Formula, Space group, System, Theory, Remark, Result
C₂H₄ + F⁺ + 2e⁻ channel in the electron ionization of gas-phase CH₂FCH₂, -, parent molecule: 2-fluoroethyl radical, r²SCAN-D4//ωB97X-D3(BJ), not checked against measurements, thermochemical threshold energy at 0 K 19.79 eV
reaction TiBr4* + SiCl3* → TiBr3* + SiBrCl3* on Si-terminated TiSi(210) (axes b < c < a), -, -, harmonic transition-state theory on rev-vdW-DF2, "this method missed its lab check on barriers; close to its periodic image, so may depend on the cell's size; a lower path, on which other bonds change too, may exist; the barrier may be too low, as DFT didn't follow the whole path", "log10 of the forward rate constant in s⁻¹ (200 °C, per site at unit coverages) -7.0; log10 of the forward rate constant in s⁻¹ (300 °C, per site at unit coverages) -3.7; log10 of the forward rate constant in s⁻¹ (400 °C, per site at unit coverages) -1.4; log10 of the backward rate constant in s⁻¹ (300 °C, per site at unit coverages) 9.3"
monoclinic HfO₂, P2₁/c, "interstitial tantalum atom (Taᵢ), net spin 1 μB at charge 0 and 0 μB at charge -1", hybrid DFT (HSE06), such energies were too low in their lab check, vertical emission energy if radiative (electron capture at charge 0) 0.08 eV; vertical photoionization energy (electron release from charge -1) 1.33 eV
underdense amorphous InGaZnO₄ of density 5.53 g/cm³, -, "Ga atom (bonded to 5 O; to 4 O without the defect; 2.37 Å from the defect) at interstitial H (charge -1; as a hydroxyl; nearest metals Ga at 2.4 Å, Zn at 2.5 Å, Ga at 2.7 Å, In at 2.9 Å and Zn at 3.0 Å)", HSE06 on r²SCAN geometries, "such values missed their lab check; a learned potential made the glass; metals trap two of the electrons, and in HSE06 such forms are almost never as stable as charge +1; includes a lasting rearrangement of the glass", quadrupole coupling C_Q of ⁷¹Ga 16.2 MHz
Si-doped wurtzite AlN with Si on 12.5% of cation sites and charge-compensating vacancies on 4.17% of cation sites, -, "stress-free, one quasi-random Al40Si6N48 cell, single domain", DFT (r2SCAN), not checked against measurements, elastic constant C11 388 GPa; elastic constant C12 129 GPa; elastic constant C13 99 GPa; elastic constant C33 362 GPa; elastic constant C44 117 GPa
TiN(001)–amorphous ZrO₂–TiN(001) junction with O added at an areal density of 5.2 nm⁻², -, Zr atom (bonded to 7 O at 2.07 to 2.32 Å; 3.7 Å into the amorphous ZrO2 from the electrode's outer plane) in a stack, r²SCAN ΔSCF, atoms' shifts narrowly missed their lab check; one small model of the interface; the shift's zero is unsure by a few tenths of an eV, core-level Zr 3d binding-energy shift (relative to the mean line 3 to 5.5 Å from the metal in the amorphous ZrO2) -0.05 eV
tetragonal (P42/nmc) Hf0.5Zr0.5O2 with Al on 6.25% of the cation sites and compensating vacancies on 1.56% of the O sites, -, "clamped to the polar phase's (001) plane at 0% biaxial strain, in its own lowest orientation, one quasi-random Hf15Zr15Al2O63 cell", r²SCAN+rVV10, "this method missed its lab check; the tetragonal cell is distorted, and is tetragonal only on average", energy relative to the polar Pca21 film 13.8 meV per formula unit
gaseous Ga(CF3), -, name: (trifluoromethyl)gallium, PBE0-D3(BJ)//ωB97X-D3(BJ), -, vertical ionization energy 9.03 eV
gas-phase reaction GaEt3 + H2S → GaEt2(SH) + C2H6, -, -, r²SCAN-D4//PBE0-D3(BJ), not checked against measurements, reaction enthalpy at 298 K -129.8 kJ/mol
"Si(100)-(2×1), with one Cl on each dimer atom", -, "etch step (*Si)2GeCl2 → the surface without it + GeCl2(g) (GeCl2 leaving; once the site has reacted with 1 Cl2; Ge in place of the reacting Si atom), 1.18 nm² cell", rev-vdW-DF2//r²SCAN+rVV10, r2SCAN+rVV10 missed its lab check on desorption; includes the strain of a crowded layer, reaction energy (to the separated products) 0.36 eV; desorption energy of the gaseous product 0.29 eV
Co substituting for Ni at the Σ3 (112)[1-10] symmetric tilt grain boundary in NiAl with the CsCl structure, -, one solute atom per 0.80 nm², RPBE, not checked against measurements, Rice-Wang change in the work of separation per solute atom (negative if embrittling) (solute at its most stable site on either fracture surface) 0.00 eV
amorphous In-Ga-Zn oxide (In:Ga:Zn = 2:1:2), -, "O atom (bonded to 1 Ga and 3 Zn; 3.35 Å from the defect) at an O vacancy (charge 0; the missing O was bonded to 1 In and 3 Zn; nearest metals Zn at 1.5 Å, Zn at 1.6 Å, In at 2.0 Å, Zn at 3.1 Å and Ga at 3.6 Å)", DFT (r2SCAN), such values missed their lab check; a learned potential made the glass, quadrupole coupling C_Q of ¹⁷O -3.28 MHz; field-gradient asymmetry η 0.44
adsorbed OH on the Si/Ti-terminated (0001) surface of Ti₅Si₃, -, 1.44 nm² cell, rev-vdW-DF2, the surface itself rearranges; the program warned about an electronic state, work function (10.4 per nm²) 4.04 eV; mean Bader charge per adsorbate (10.4 per nm²) -0.73 e; work function (14.6 per nm²) 4.29 eV; mean Bader charge per adsorbate (14.6 per nm²) -0.72 e
dissociation of an isolated LaCl₂Br molecule into LaClBr and Cl⁻ upon capture of a free electron, -, -, B2GP-PLYP-D3(BJ)//ωB97X-D3(BJ), not checked against measurements, thermochemical threshold energy at 0 K 1.72 eV
a-Al₂O₃ (7.2 OH/nm²), -, "reaction [C8H17S]* + Mo(CO)6 → [C8H17S]Mo(CO)5* + CO at a full inhibitor layer of 1-octanethiol (bound by OctSH + OH* → C8H17S* + H2O; 4.5 per nm²), less one molecule per cell,, 1.11 nm² cell", r²SCAN+rVV10, not checked against measurements; an unconfirmed saddle; one patch of a glass that a learned potential made; the slab has a lower form, transition-state energy (relative to the separated reactants) 1.99 eV; activation barrier (from the adsorbed state) 2.47 eV
amorphous InZnO_x (In/Zn = 1/3), -, "Zn atom (neighbours O at 1.92, 1.93 and 2.03 Å; nearest metal Zn at 2.59 Å; 1.8 Å from the defect) with the most spin in its sphere at an O vacancy (charge +1; the missing O was bonded to 2 In and 2 Zn; nearest metals Zn at 1.8 Å, Zn at 2.3 Å, In at 2.4 Å, In at 2.6 Å and Zn at 2.8 Å)", HSE06 on r²SCAN geometries, a learned potential made the glass; it may ionize in a larger cell; this form is never the stable one in HSE06, net s spin on the atom (in its PAW sphere) 0.079 electrons; net p spin on the atom (in its PAW sphere) 0.060 electrons; net d spin on the atom (in its PAW sphere) -0.003 electrons
loss of Cl⁻ from gaseous Ti(SiCl₃)Cl₃⁻ to give Ti(SiCl₃)Cl₂, -, -, ωB97M-V//ωB97X-D3(BJ), not checked against measurements, dissociation energy at 0 K 3.42 eV
the aqueous cleavage of the Si-Si bond of SiH3-SiH3 (a cluster model of silicon) by HF with H3O⁺, -, "3 further explicit waters, etchant at 1 mol/L, its parts already together, direct path with no adduct", ωB97M-V/SMD//B3LYP-D4, this method missed its lab check, "Gibbs energy of the reactant complex relative to the separated reactants (25 °C) 30.4 kJ/mol; Gibbs energy of the transition state relative to the separated reactants (Si-F forms, Si-Si breaks and 3 H transfers, 25 °C) 134.5 kJ/mol; Gibbs energy of the product complex relative to the separated reactants (25 °C) -59.1 kJ/mol"
amorphous Ga2O3, -, "O atom (bonded to 3 Ga; 3.40 Å from the defect) at an O vacancy holding one H (charge +1; as H on metal; the missing O was bonded to 3 Ga; nearest metals Ga at 1.7 Å, Ga at 1.9 Å, Ga at 2.1 Å, Ga at 3.3 Å and Ga at 3.4 Å)", LAK on r²SCAN geometries, such values missed their lab check; a learned potential made the glass, quadrupole coupling C_Q of ¹⁷O 5.03 MHz
HCOOH adsorbate on a clean RuAl(110) substrate, -, "coverage 1.00 per nm², intact", r²SCAN+rVV10, "this method missed its lab check; at best metastable, as a reacted form is lower in r2SCAN+rVV10", adsorption energy (negative if bound) -1.05 eV
gaseous Al(O2CH)3, -, name: tris(formato)aluminium, ωB97M-V//ωB97X-D3(BJ), not checked against measurements; the ion is at best metastable, adiabatic electron affinity (the anion is rearranged) -0.15 eV; anion vertical detachment energy (the anion is rearranged) 2.48 eV
free-standing (-101) slab of monoclinic (P21/c) Hf₀.₅Zr₀.₅O₂ with 8 cation layers, -, "Hf and Zr in alternate planes, at +3% biaxial strain, bare", one-shot HSE06 on r²SCAN+rVV10 orbitals and geometries, not checked against measurements; the k-mesh can miss a band edge, ionisation energy (mean of both faces) 7.29 eV; electron affinity (mean of both faces) 1.54 eV; calculated band gap (counting any surface states) 5.74 eV
Rh, Fm-3m, Zn on Rh's site, RPBE, the same calculation in PBEsol missed its lab check, isotropic principal value of the elastic dipole (positive if it expands the crystal) 0.2 eV
lutetium-doped wurtzite AlN (33.3% of cation sites), -, "(0001) film at -3% biaxial strain, one quasi-random Al32Lu16N48 cell, uniform polarization reversal through the layered hexagonal structure", DFT (r2SCAN), not checked against measurements, "switching barrier 526.3 meV per formula unit; energy of the reversed state relative to the start, with the dopants left in place 3.6 meV per formula unit; spontaneous polarization (half the charge switched along c) 125.9 μC/cm²"
"HF/WC(0001) (W-terminated, clean)", -, "coverage 1.14 per nm², intact", RPBE, the same calculation in r2SCAN+rVV10 missed its lab check, adsorption energy (negative if bound) -0.10 eV
dissociation of an isolated CBrI molecule into CI and Br⁻ upon capture of a free electron, -, -, B2GP-PLYP-D3(BJ)//ωB97X-D3(BJ), not checked against measurements, thermochemical threshold energy at 0 K -0.55 eV
"clean strained Si(001)-(2×1), ε_∥ = +1.5%", -, "reaction Ga (second layer) + Si (top layer) → Ga (top layer) + Si (second layer) (direct exchange between the top two layers; the two bonded atoms swap places directly, with no adatom or vacancy to help), 2.44 nm² cell", transition-state theory on rev-vdW-DF2//r²SCAN+rVV10, not checked against measurements; a bare dimer is flat rather than buckled in some state; on this stretched face a flat dimer may be lower, log10 of the rate constant of crossing the barrier in s⁻¹ (400 °C) 4.2; log10 of the rate constant of crossing the barrier in s⁻¹ (600 °C) 6.4; log10 of the rate constant of crossing the barrier in s⁻¹ (800 °C) 7.7; log10 of the rate constant of crossing the barrier in s⁻¹ (1000 °C) 8.6
gaseous SiClI3, -, 10 Pa in 100 Pa of N2, unimolecular rate theory on ωB97M(2)//PBE0-D3(BJ), the same calculation in ωB97M-V missed its lab check on main-group rates, log10 of an upper bound on the total one-step unimolecular decomposition rate in s⁻¹ (100 °C) -23.1; log10 of an upper bound on the total one-step unimolecular decomposition rate in s⁻¹ (200 °C) -15.2; log10 of an upper bound on the total one-step unimolecular decomposition rate in s⁻¹ (300 °C) -10.3; log10 of an upper bound on the total one-step unimolecular decomposition rate in s⁻¹ (400 °C) -6.9; temperature at which an upper bound on the total one-step unimolecular decomposition rate reaches 0.01 s⁻¹ 635 °C
the aqueous equilibrium [BF2(OH)2]⁻ ⇌ [BOF2(OH)]²⁻ + H⁺, -, -, ωB97M-V/SMD//B3LYP-D4 with 12 explicit outer waters, this method missed its lab check; the method's mean absolute error on like measurements is 1.6 log units, pKa at 25 °C 17.2; standard Gibbs energy of reaction at 25 °C 98.3 kJ/mol
Al(CH3)BrCl adsorbed on Al-terminated Al3Ta(110), -, -, rev-vdW-DF2, -, zero-point energy change on adsorption 0 eV; net Bader charge on the adsorbate -0.88 e; work function change on adsorption (one adsorbate per 1.4 nm²) 0.34 eV; highest harmonic wavenumber of the adsorbate 3001 cm-1
CuAl2, I4/mcm, "Ir on Al's site, rich limits set by the pure elements or spontaneous vacancies, ignoring other compounds", optB86b-vdW on r²SCAN geometries, not checked against measurements, "solution energy (Cu-rich, Ir from bulk Ir) -0.42 eV; solution energy (Al-rich, Ir from bulk Ir) -0.18 eV"
an adlayer of atomic C on Mo(111), -, 1.2 nm² cell, optB88-vdW//rev-vdW-DF2, the surface itself rearranges, "mean formation energy per adsorbate (5.8 per nm², against CH4(g) and H2(g)) 1.01 eV; mean formation energy per adsorbate (7.5 per nm², against CH4(g) and H2(g)) 0.98 eV; mean formation energy per adsorbate (8.3 per nm², against CH4(g) and H2(g)) 1.03 eV"